Computed values

Formula & Case & Method & Remark & Axial ⁴⁷Ti hyperfine coupling b (A∥ = a + 2b) [MHz] \\
\hline
baddeleyite-type hafnium(IV) oxide & Ti(i), charge +1, spin 1/2, about Ci symmetry, nucleus: Ti with 6 O at 2.02 to 2.52 Å and 2 Hf at 2.51 Å, part of the defect and with the most spin & PBEsol on HSE06 geometries & transition-metal guests' couplings missed their lab check; the orbital term is left out, and may be large & -7.62 \\